Compound  Symmetry  Case  Theory  Result
Cu1 Mg8 Ni15 O24  Cm  -  hybrid DFT (HSE06)  average volume per atom 9.2 Å^3/atom
Co1 Mn3 Mo1 N5  P6_3mc  neutral missing N atom  DFT (r2SCAN)  net magnetic moment of the vacancy supercell relative to the pristine supercell 0.23 Bohr magnetons